{"compound": "H12Si108 model of a-Si:H with 10% H", "system": "reaction Si-H + H2S → Si-SH + H2 of one molecule with one Si-H bond, at one 1.49 Å bond picked for a low transition state, with the attacked Si bonded to 1 H and 3 Si, and the leaving H to 1 Si, with the molecule beside it, before it reacts", "method": "r2SCAN+rVV10", "remark": "a learned potential made the glass", "leaving-group distance d(Si–H_lg) at the attacked Si [angstrom]": 1.49, "distance of the molecule's sulfur atom from the attacked silicon atom [angstrom]": 4.00, "distance between the attacking molecule's sulfur and the transferring hydrogen [angstrom]": 1.34, "d(H_leaving–H_transferred) [angstrom]": 2.17}